r2SCAN meta-GGA run on W-Ni-Pt compound WNiPt3 (C2/c) finished: W-site V_zz = 9.85 ×10²¹ V/m², asymmetry parameter η of the W EFG tensor = 0.11, Ni-site V_zz = 3.05 ×10²¹ V/m², asymmetry parameter η of the Ni EFG tensor = 0.74, magnitude of e²qQ/h at the Ni site = 11.9 MHz, highest nuclear quadrupole resonance frequency of nickel = 6.49 MHz
r2SCAN meta-GGA run on Gd2YCuAl3Si2 (Amm2) finished: magnetic moment = 0.00 μ_B/atom
r2SCAN meta-GGA run on Sr-Pd-Sn compound SrPdSn2 (R-3m) finished: optical reflectivity R at 450 nm = 39 %, optical reflectivity R at 550 nm = 47 %, optical reflectivity R at 633 nm = 48 %, optical reflectivity R at 650 nm = 48 %
r2SCAN meta-GGA run on Ni2SbAs (Pbcm) finished: wavelength of the dip in reflectivity = 420 nm, reflectance at the dip = 33 %
r2SCAN meta-GGA run on Zr-Mo-Pt compound Zr4MoPt (F-43m) finished: bulk modulus K = 132 GPa
r²SCAN+U run on Li2FeCr(PO4)2 (P21/m) finished: 3d orbital population per Fe atom (occupied states) = 6.2, Fe 3d-band center vs. VBM (occupied states) = -4.49 eV, 3d orbital population per Cr atom (occupied states) = 4.4, Cr 3d-band center vs. VBM (occupied states) = -1.85 eV, 3p orbital population per P atom (occupied states) = 1.1, P 3p-band center vs. VBM (occupied states) = -8.09 eV
HSE06 hybrid DFT run on C14H20CaO2 (Fdd2) finished: computed direct band gap = 5.04 eV, computed fundamental gap including spin–orbit effects = 5.01 eV
r2SCAN meta-GGA run on La-Ag-Sn compound LaAgSn (Pnma) finished: interband part of Im ε(ω) at a photon energy of 0.5 eV = 18, interband part of Im ε(ω) at a photon energy of 0.75 eV = 21, interband part of Im ε(ω) at a photon energy of 1 eV = 20, interband part of Im ε(ω) at a photon energy of 1.25 eV = 26, interband part of Im ε(ω) at a photon energy of 1.5 eV = 26, interband part of Im ε(ω) at a photon energy of 2 eV = 19
r2SCAN meta-GGA run on Y-Ru-Hg compound Y3Ru2Hg (P4/mmm) finished: 4d orbital population per Y atom (occupied states) = 2.1, centroid of the occupied Y 4d PDOS (E_F = 0) = -1.87 eV, 4d orbital population per Ru atom (occupied states) = 7.5, centroid of the occupied Ru 4d PDOS (E_F = 0) = -1.64 eV, 5d orbital population per Hg atom (occupied states) = 9.9, centroid of the occupied Hg 5d PDOS (E_F = 0) = -7.85 eV
r2SCAN meta-GGA run on ZnCrPuO6 (zinc chromium plutonium oxide) (P-31c) finished: effective mass of conduction electrons within the a–b plane = 9.7 m₀, effective electron mass in the c direction = 17 m₀
r2SCAN meta-GGA run on KGaSn2F8 (potassium gallium tin fluoride) (P-1) finished: mean atomic volume = 17.2 A^3/atom
r²SCAN+rVV10 run on CaIn2SnCl6 (calcium indium tin chloride) (R3) finished: average Bader charge of Ca = 1.60 e, average Bader charge of In = 0.80 e, average Bader charge of Sn = 1.36 e, average Bader charge of Cl = -0.76 e
r²SCAN+rVV10 run on La2PtP (lanthanum platinum phosphide) (R-3m) finished: DOS(E_F) (with SOC) = 0.76 per eV per atom, cohesive energy including spin-orbit coupling = 5.73 eV per atom
r2SCAN meta-GGA run on CsV5Se8 (cesium vanadium selenide) (C2/m) finished: ρλ along the worst axis = 282 ×10⁻¹⁶ Ω m², degree of transport spin polarisation = 100 %
r²SCAN + SOC run on KSnH3 (potassium tin hydride) (P2_1/m) finished: spin splitting of the valence band = 0.00 meV, linear spin-splitting coefficient for holes = 0.00 eV Å, conduction-band spin splitting Δ_c = 0.00 meV, linear spin-splitting coefficient of the conduction band = 0.00 eV Å
r²SCAN shifted to the HSE06 gap run on Ba2Sb2O5 (P2_1/c) finished: index of refraction at 26° to the a-axis for a wavelength of 589 nm = 2.14, index of refraction along b at a wavelength of 589 nm = 2.19, n(589 nm) at 21° from c = 2.32
r2SCAN meta-GGA run on Nb-Pt-Sn compound Nb14PtSn (Cmmm) finished: plasma energy ħω_p = 4.33 eV, RMS Fermi velocity = 3.79 ×10⁵ m/s, figure of merit ρ_0λ = 10.6 ×10⁻¹⁶ Ω m², min. plasma freq. = 3.49 eV, max. plasma freq. = 5.43 eV, product of bulk resistivity and mean free path (ρ_0λ) along the optimal axis = 6.85 ×10⁻¹⁶ Ω m²
r2SCAN meta-GGA run on K3AgO2 (potassium silver oxide) (Pnnm) finished: hole effective mass along a = 13 m₀, b-axis hole effective mass = 14 m₀, m_h* (∥ c) = 23 m₀
r²SCAN shifted to the HSE06 gap run on CuV4O11 (Cm) finished: computed E_onset − E_g = 0.34 eV, direct-transition absorption onset at α = 10 × 10⁴ cm⁻¹ = 3.61 eV, direct-transition absorption coefficient α(589 nm) = 0.00 per μm, ideal solar cell efficiency for a 0.5 μm thick absorber with direct absorption only = 5.6 %
r2SCAN meta-GGA run on YSc2Zn2 (Cmcm) finished: Y-site V_zz = 2.70 ×10²¹ V/m², asymmetry parameter η of the Y EFG tensor = 0.30
r2SCAN meta-GGA run on RbNiRhS3 (rubidium nickel rhodium sulfide) (P2_1/m) finished: magnitude of e²qQ/h at the Ni site = 16.7 MHz, highest nuclear quadrupole resonance frequency of nickel = 8.55 MHz, Rh-site V_zz = 1.78 ×10²¹ V/m², asymmetry parameter η of the Rh EFG tensor = 0.76
r2SCAN meta-GGA run on Ta4Nb2C5 (tantalum niobium carbide) (C2/m) finished: formation energy = -0.71 eV per atom
r2SCAN meta-GGA run on Ba-Zn compound Ba5Zn4 (C2/m) finished: 5p orbital population per Ba atom (occupied states) = 6.0, centroid of the occupied Ba 5p PDOS (E_F = 0) = -14.32 eV, 3d orbital population per Zn atom (occupied states) = 10, centroid of the occupied Zn 3d PDOS (E_F = 0) = -7.06 eV
r²SCAN+U run on VAsO2Cl (P2_1/m) finished: electron effective mass = 1.60 m₀